Computed values

- TiRhTe₄ [#12]: r2SCAN+rVV10 states at the Fermi level per eV per atom of its element (Rh 4d) 0.36, states at the Fermi level per eV per atom of its element (Ti 3d) 0.53, states at the Fermi level per eV per atom of its element (Te 5s) 0.006, states at the Fermi level per eV per atom of its element (Te 5p) 0.33